First-principles data

[r²SCAN] Ba₂InO₆Pt in Fm3̄m: magnetisation = 0.083 T, spin polarisation at Fermi level = -96 %
[r²SCAN] Fe₉HfTi₂ in R3̄m: magnetisation = 1.28 T, spin polarisation at Fermi level = -8 %